DFT results

orthorhombic La3PTe2 (Immm, no. 71) was studied in HSE06 hybrid DFT, where its computed band gap equals 0.0 eV.

monoclinic AlPO4 (aluminium phosphate) (C2, no. 5) was studied in r2SCAN meta-GGA, where its electron density of states mass equals 0.59 m_e, its effective density of conduction states at 300 K equals 1.1e+19 per cm³, its distance to the next conduction band equals 0.62 eV, its hole mass equals 19 m_e, its hole density of states mass equals 12 m_e and its effective density of valence states at 300 K equals 1e+21 per cm³.

Within r²SCAN+U, monoclinic Ti3V2O9 (C2/c, no. 15) is found to have a distance to the next valence band of its spin of 0.03 eV.

Within r2SCAN meta-GGA, cubic Cu7Ag (Fm-3m, no. 225) is found to have an interband ε2 (0.5 eV) of 7.3, an interband ε2 (0.75 eV) of 2.0, an interband ε2 (1 eV) of 0.77, an interband ε2 (1.25 eV) of 0.35, an interband ε2 (1.5 eV) of 0.24 and an interband ε2 (2 eV) of 6.9.

Within r²SCAN+rVV10, triclinic C8H18Br4Si2 (P-1, no. 2) is found to have a mean Bader charge (Si) of 1.99 e, a mean Bader charge (C) of -0.19 e, a mean Bader charge (H) of 0.02 e and a mean Bader charge (Br) of -0.69 e.

rhombohedral Na2Ti(OH)6 (R-3, no. 148) was studied in r²SCAN+rVV10, where its field gradient Vzz (Na) equals 0.56 ×10²¹ V/m², its field gradient's asymmetry (Na) equals 0.00, its quadrupole coupling size (Na) equals 1.40 MHz, its highest NQR line (Na) equals 0.699 MHz, its field gradient Vzz (Ti) equals 0.22 ×10²¹ V/m² and its field gradient's asymmetry (Ti) equals 0.00.

FePt2Be (P4/mmm) was studied in r2SCAN meta-GGA, where its site moments (Fe) equals 3.33 μB and its site moments (Pt) equals 0.23 μB.

Within r2SCAN meta-GGA, La2AuZn2 (C2/m) is found to have a width of hyperbolic range of 0.00 eV and a mean interband ε2 from 800 to 2500 nm of 47.

orthorhombic Ba2Pd2Au (Immm, no. 71) was studied in r2SCAN meta-GGA, where its field gradient Vzz (Ba) equals 7.28 ×10²¹ V/m², its field gradient's asymmetry (Ba) equals 0.73, its quadrupole coupling size (Ba) equals 41.6 MHz, its highest NQR line (Ba) equals 22.5 MHz, its field gradient Vzz (Pd) equals 14.7 ×10²¹ V/m² and its field gradient's asymmetry (Pd) equals 0.46.

Within r2SCAN meta-GGA, hexagonal Er5NiPb3 (P6_3/mcm, no. 193) is found to have a shear modulus of 37.8 GPa, a Young's modulus of 95.4 GPa, a Poisson ratio of 0.26, a density of 10.8 g/cm³, a hydrostatic bulk modulus of 64.8 GPa and a universal anisotropy index of 0.13.

Within r2SCAN meta-GGA, tetragonal BaPdSn2Si (I4mm, no. 107) is found to have a states at Fermi level with spin-orbit coupling of 0.32 per eV per atom.

Within r2SCAN meta-GGA, tetragonal Sr2NiIr3Ga4 (P-4m2, no. 115) is found to have an interband ε2 (3 eV) of 11 and an interband ε2 (5 eV) of 4.9.

The 99Ru Mössbauer spectrum of cubic Ba2BiRuO6 (Fm-3m, no. 225) was studied in r2SCAN meta-GGA, where its isomer shift against Ru metal (Ru) equals 0.01 mm/s, its quadrupole coupling (Ru) equals 0.00 mm/s, its field gradient Vzz (Ru) equals -0.033 ×10²¹ V/m² and its field gradient's asymmetry (Ru) equals 0.00.

Within r2SCAN meta-GGA, hexagonal Y4InC2S (P-6m2, no. 187) is found to have an elastic constant (C11) of 172 GPa, an elastic constant (C12) of 56.8 GPa, an elastic constant (C13) of 36.4 GPa, an elastic constant (C33) of 178 GPa and an elastic constant (C44) of 42.0 GPa.

monoclinic Cr6C3N (C2/m, no. 12) was studied in r2SCAN meta-GGA, where its shear modulus equals 136 GPa, its Young's modulus equals 327 GPa, its Poisson ratio equals 0.20, its density equals 6.42 g/cm³, its hydrostatic bulk modulus equals 182 GPa and its universal anisotropy index equals 0.69.

Within r²SCAN shifted to the HSE06 gap+SOC, K2TlBiCl6 (R3) is found to have a computed onset above band gap of 0.04 eV, an onset of direct absorption at 10 per μm of 3.36 eV, a direct absorption at 589 nm of 0.00 per μm and an efficiency of an ideal solar cell 0.5 μm thick by direct absorption of 8.1 %.